Simulation summary

We ran RPBE//rev-vdW-DF2 on atomic C adlayer on Co(0001) (0.85 nm² of surface per periodic cell) (remark: not checked against measurements; lies above a mixture of thinner and denser layers in rev-vdW-DF2) and found that its average formation energy per adsorbate at a coverage of 4.7 nm⁻², relative to gas-phase CH4 and H2 is 2.37 eV.

When an adlayer of atomic H on Si-terminated Mo3Si(110) (1.35 nm² cell) is calculated with RPBE//rev-vdW-DF2 (remark: not checked against measurements; lies above a mixture of thinner and denser layers in rev-vdW-DF2), the average formation energy per adsorbate at a coverage of 3.0 nm⁻², relative to gas-phase H2 is 0.05 eV, the average formation energy per adsorbate at a coverage of 5.9 nm⁻², relative to gas-phase H2 is 0.02 eV, the average formation energy per adsorbate at a coverage of 8.9 nm⁻², relative to gas-phase H2 is 0.03 eV and the average formation energy per adsorbate at a coverage of 11.8 nm⁻², relative to gas-phase H2 is 0.01 eV.

When atomic H adlayer on Ru(0001) (1.02 nm² of surface per periodic cell) is calculated with rev-vdW-DF2, the average formation energy per adsorbate at a coverage of 1.0 nm⁻², relative to gas-phase H2 is -0.62 eV, the average formation energy per adsorbate at a coverage of 3.9 nm⁻², relative to gas-phase H2 is -0.62 eV, the average formation energy per adsorbate at a coverage of 7.9 nm⁻², relative to gas-phase H2 is -0.59 eV, the average formation energy per adsorbate at a coverage of 9.8 nm⁻², relative to gas-phase H2 is -0.58 eV, the average formation energy per adsorbate at a coverage of 11.8 nm⁻², relative to gas-phase H2 is -0.58 eV and the average formation energy per adsorbate at a coverage of 13.8 nm⁻², relative to gas-phase H2 is -0.57 eV.

We ran optB88-vdW//rev-vdW-DF2 on F adatom overlayer on Si-terminated TiSi2(111) (C54 phase) (1.36 nm² of surface per periodic cell) (remark: not checked against measurements; the surface itself rearranges; lies above a mixture of thinner and denser layers in rev-vdW-DF2) and found that its average formation energy per adsorbate at a coverage of 2.2 nm⁻², relative to gas-phase F2 is -3.99 eV.

We ran rev-vdW-DF2 on C2H5-covered Al/Sc-terminated Al3Sc(111) (1.16 nm² of surface per periodic cell) (remark: not checked against measurements) and found that its average formation energy per adsorbate at a coverage of 7.7 nm⁻², relative to gas-phase CH4 and H2 is 1.44 eV, its average formation energy per adsorbate at a coverage of 8.6 nm⁻², relative to gas-phase CH4 and H2 is 1.61 eV and its average formation energy per adsorbate at a coverage of 10.3 nm⁻², relative to gas-phase CH4 and H2 is 1.90 eV.

When F adlayer on the mixed Al/Ni-terminated NiAl(110) surface (0.94 nm² of surface per periodic cell) is calculated with r2SCAN+rVV10//rev-vdW-DF2 (remark: not checked against measurements; lies above a mixture of thinner and denser layers in rev-vdW-DF2), the average formation energy per adsorbate at a coverage of 4.3 nm⁻², relative to gas-phase F2 is -3.93 eV, the average formation energy per adsorbate at a coverage of 6.4 nm⁻², relative to gas-phase F2 is -3.87 eV, the average formation energy per adsorbate at a coverage of 8.5 nm⁻², relative to gas-phase F2 is -3.88 eV and the average formation energy per adsorbate at a coverage of 10.7 nm⁻², relative to gas-phase F2 is -3.96 eV.

We ran RPBE//rev-vdW-DF2 on an adlayer of dmap on Al-terminated θ-CuAl2(001) (1.46 nm² cell, dmap: 1-dimethylamino-2-propoxide) (remark: not checked against measurements) and found that its mean formation energy per adsorbate at 0.7 per nm², referenced to CH4(g), H2O(g), NH3(g) and H2(g) is 4.50 eV, its mean formation energy per adsorbate at 1.4 per nm², referenced to CH4(g), H2O(g), NH3(g) and H2(g) is 4.71 eV, its mean formation energy per adsorbate at 2.1 per nm², referenced to CH4(g), H2O(g), NH3(g) and H2(g) is 4.97 eV, its mean formation energy per adsorbate at 2.7 per nm², referenced to CH4(g), H2O(g), NH3(g) and H2(g) is 5.15 eV, its mean formation energy per adsorbate at 3.4 per nm², referenced to CH4(g), H2O(g), NH3(g) and H2(g) is 5.44 eV and its mean formation energy per adsorbate at 4.1 per nm², referenced to CH4(g), H2O(g), NH3(g) and H2(g) is 5.60 eV.

When an adsorbed layer of chlorine atoms on the Si termination of TiSi(210) (lattice constants a > c > b) (0.97 nm² of surface per periodic cell) is calculated with RPBE//rev-vdW-DF2 (remark: not checked against measurements), the average formation energy per adsorbate at a coverage of 1.0 nm⁻², relative to gas-phase Cl2 is -2.02 eV, the average formation energy per adsorbate at a coverage of 2.1 nm⁻², relative to gas-phase Cl2 is -2.00 eV, the average formation energy per adsorbate at a coverage of 3.1 nm⁻², relative to gas-phase Cl2 is -1.96 eV, the average formation energy per adsorbate at a coverage of 4.1 nm⁻², relative to gas-phase Cl2 is -1.94 eV, the average formation energy per adsorbate at a coverage of 6.2 nm⁻², relative to gas-phase Cl2 is -1.71 eV and the average formation energy per adsorbate at a coverage of 7.2 nm⁻², relative to gas-phase Cl2 is -1.63 eV.